Calculated properties

1. HfZrTaSe₆ [R3, no. 146]: r²SCAN+rVV10 (remark: doubtful: it includes the strain energy of another functional's geometry) mixing energy relative to Zr₂TaSe₆ and Hf₂TaSe₆ in the R3̄ structure -0.154 meV per atom